First-principles data

According to r2SCAN+rVV10, tetragonal (P42/nmc) Hf0.5Zr0.5O2 with Y on 6.25% of the cation sites and compensating vacancies on 1.56% of the O sites (clamped to the polar phase's (001) plane at -3% biaxial strain, in its own lowest orientation, one quasi-random Hf15Zr15Y2O63 cell) has a mean Born effective charge of Y of 3.98 e, a mean Born effective charge of Hf of 5.29 e, a mean Born effective charge of Zr of 5.40 e and a mean Born effective charge of O of -2.67 e.
At the r2SCAN+rVV10 level, o-ZrO2 (Pca21) with 6.25 cation % Y filled layer by layer into adjacent cation planes stacked along [001] and compensating vacancies at 1.56% of the O positions (stress-free, Zr30Y2O63 cell) shows a mean Born effective charge of Y of 3.97 e, a mean Born effective charge of Zr of 5.35 e and a mean Born effective charge of O of -2.68 e.
According to r2SCAN+rVV10, polar orthorhombic (Pca21) Hf0.5Zr0.5O2 with Y on 6.25% of the cation sites and Ta on 6.25% of the cation sites ((001) film at -2% biaxial strain, one quasi-random Hf14Zr14Y2Ta2O64 cell) has a mean Born effective charge of Y of 4.03 e, a mean Born effective charge of Hf of 5.26 e, a mean Born effective charge of Zr of 5.35 e, a mean Born effective charge of Ta of 6.24 e and a mean Born effective charge of O of -2.64 e.
At the r2SCAN+rVV10 level, Y,Ge-codoped t-ZrO2 (P42/nmc) with 12.5% Y and 6.25% Ge on the cation sublattice and 3.12% of O sites vacant for charge compensation (stress-free, one quasi-random Zr26Y4Ge2O62 cell) shows a mean Born effective charge of Y of 3.97 e, a mean Born effective charge of Zr of 5.37 e, a mean Born effective charge of Ge of 3.87 e and a mean Born effective charge of O of -2.63 e.
According to r2SCAN+rVV10, tetragonal (P42/nmc) Hf0.5Zr0.5O2 with Y on 12.5% of the cation sites and compensating vacancies on 3.12% of the O sites (stress-free, one quasi-random Hf14Zr14Y4O62 cell) has a mean Born effective charge of Y of 3.97 e, a mean Born effective charge of Hf of 5.23 e, a mean Born effective charge of Zr of 5.35 e and a mean Born effective charge of O of -2.64 e.
At the r2SCAN+rVV10 level, monoclinic (P21/c) HfO2 with Y on 3.12% and Gd on 3.12% of cation sites and compensating vacancies on 1.56% of O sites (stress-free, one quasi-random Hf30YGdO63 cell) shows a mean Born effective charge of Y of 3.93 e, a mean Born effective charge of Hf of 5.11 e, a mean Born effective charge of Gd of 3.96 e and a mean Born effective charge of O of -2.56 e.
At the r2SCAN+rVV10 level, monoclinic (P21/c) ZrO2 with Y on 12.5% of the cation sites, Ti on 6.25% of the cation sites and compensating vacancies on 3.12% of the O sites (stress-free, one quasi-random Zr26Y4Ti2O62 cell) shows a mean Born effective charge of Y of 4.00 e, a mean Born effective charge of Zr of 5.24 e, a mean Born effective charge of Ti of 4.85 e and a mean Born effective charge of O of -2.61 e.
According to r2SCAN+rVV10, Y,Ge-codoped t-Hf0.5Zr0.5O2 (P42/nmc) with 12.5% Y and 6.25% Ge on the cation sublattice and 3.12% of O sites vacant for charge compensation (stress-free, one quasi-random Hf13Zr13Y4Ge2O62 cell) (remark: the tetragonal cell is distorted, and is tetragonal only on average) has a mean Born effective charge of Y of 3.97 e, a mean Born effective charge of Hf of 5.25 e, a mean Born effective charge of Zr of 5.33 e, a mean Born effective charge of Ge of 3.80 e and a mean Born effective charge of O of -2.60 e.
At the r2SCAN+rVV10 level, o-ZrO2 (Pca21) with 12.5 cation % Y filled layer by layer into adjacent cation planes stacked along [001] and compensating vacancies at 3.12% of the O positions (stress-free, Zr28Y4O62 cell) (remark: the polar phase is strongly distorted) shows a mean Born effective charge of Y of 4.01 e, a mean Born effective charge of Zr of 5.32 e and a mean Born effective charge of O of -2.66 e.
According to r2SCAN+rVV10, Y+Nb co-substituted ZrO2 with the tetragonal P42/nmc structure (cation-site fractions: 6.25% Y, 6.25% Nb) (clamped to the polar phase's (001) plane at -2% biaxial strain, in its own lowest orientation, one quasi-random Zr28Y2Nb2O64 cell) has a mean Born effective charge of Y of 4.03 e, a mean Born effective charge of Zr of 5.46 e, a mean Born effective charge of Nb of 6.12 e and a mean Born effective charge of O of -2.71 e.
At the r2SCAN+rVV10 level, monoclinic ZrO2, space group P21/c, doped with yttrium (6.25% of cation sites) and containing 1.56% compensating oxygen vacancies (stress-free, one quasi-random Zr30Y2O63 cell) shows a mean Born effective charge of Y of 3.93 e, a mean Born effective charge of Zr of 5.26 e and a mean Born effective charge of O of -2.63 e.
According to r2SCAN+rVV10, monoclinic HfO2, space group P21/c, doped with yttrium (6.25% of cation sites) and containing 1.56% compensating oxygen vacancies (clamped to the polar phase's (111) plane at +1% biaxial strain, in its own lowest orientation, one quasi-random Hf30Y2O63 cell) has a mean Born effective charge of Y of 3.97 e, a mean Born effective charge of Hf of 5.13 e and a mean Born effective charge of O of -2.57 e.
According to r2SCAN+rVV10, Y:Hf0.5Zr0.5O2, tetragonal P42/nmc, 6.25% cation-site substitution with 1.56% compensating and 3.12% additional uncompensated O-site vacancies (stress-free, one quasi-random Hf15Zr15Y2O61 cell) has a mean Born effective charge of Y of 4.01 e, a mean Born effective charge of Hf of 5.18 e, a mean Born effective charge of Zr of 5.25 e and a mean Born effective charge of O of -2.70 e.
At the r2SCAN+rVV10 level, yttrium-doped tetragonal Hf0.5Zr0.5O2 (space group P42/nmc) with Y on 12.5% of its cation sites and compensating vacancies on 3.12% of its O sites (clamped to the polar phase's (001) plane at +2% biaxial strain, in its own lowest orientation, one quasi-random Hf14Zr14Y4O62 cell) (remark: the tetragonal cell is distorted, and is tetragonal only on average) shows a mean Born effective charge of Y of 3.93 e, a mean Born effective charge of Hf of 5.16 e, a mean Born effective charge of Zr of 5.26 e and a mean Born effective charge of O of -2.61 e.
At the r2SCAN+rVV10 level, Y+Ta co-substituted HfO2 with the tetragonal P42/nmc structure (cation-site fractions: 12.5% Y, 12.5% Ta) (stress-free, one quasi-random Hf24Y4Ta4O64 cell) (remark: the tetragonal cell is distorted, and is tetragonal only on average) shows a mean Born effective charge of Y of 4.01 e, a mean Born effective charge of Hf of 5.29 e, a mean Born effective charge of Ta of 6.02 e and a mean Born effective charge of O of -2.61 e.
According to r2SCAN+rVV10, Y,Ce-codoped t-Hf0.5Zr0.5O2 (P42/nmc) with 6.25% Y and 3.12% Ce on the cation sublattice and 1.56% of O sites vacant for charge compensation (stress-free, one quasi-random Zr15Hf14Y2CeO63 cell) has a mean Born effective charge of Y of 4.00 e, a mean Born effective charge of Hf of 5.26 e, a mean Born effective charge of Zr of 5.39 e, a mean Born effective charge of Ce of 5.29 e and a mean Born effective charge of O of -2.66 e.